Simulation summary

Task: estimate the transition-state theory on HSE06-D3(BJ)//r2SCAN+rVV10 result for the reaction Mo(NMe2)3* + H2 → MoH(NMe2)2* + HNMe2 on amorphous SiO$_{2}$ slab with a surface OH density of 4.1 nm⁻² after a single ligand exchange between Mo(NMe2)4 and O-H* giving O-Mo(NMe2)3* and Me2NH (1.45 nm² cell, gas at 10 Pa) (remark: not checked against measurements; a structure isn't fully relaxed; one patch of a glass that a learned potential made; the adsorbed molecule has a nearly broken bond; the slab has a lower form).
Answer: Arrhenius E$_{a}$ of the reaction from the adsorbed state at 250 °C 0.79 eV and log k (base 10, k in s⁻¹) for the surface reaction from the adsorbed state at 250 °C 6.2